{"formula": "VHfS2Se2", "case": "2D slab", "xc": "r2SCAN", "unit-cell parameter a [Å]": 3.539, "b [Å]": 6.112, "average distance from each atom to its closest neighbor [Å]": 2.480, "geometric thickness (center to center of the outermost atoms) [Å]": 3.255, "average bond length from Se to its 3 closest atoms [Å]": 2.610}
{"formula": "Cs2SeS2", "sg": "Cmc21, orthorhombic", "case": "neutral cesium self-interstitial, 40-atom simulation cell, with respect to the elemental phases", "xc": "r2SCAN", "remark": "doubtful", "defect formation enthalpy ΔH_f [eV]": 0.77}
{"formula": "ZrTa2Al4", "sg": "I4/mmm", "case": "neutral Al-on-Zr antisite, 28-atom cell", "xc": "r2SCAN", "DOS near E_F (about ±0.4 eV) [states/eV per atom]": 0.397}
{"formula": "GaNb4C3", "sg": "P63/mmc, hexagonal", "case": "hafnium incorporated on the niobium sublattice (3-fold site), 12.5% Hf doping", "xc": "WC", "DOS near E_F (about ±0.4 eV) [states/eV per atom]": 0.270}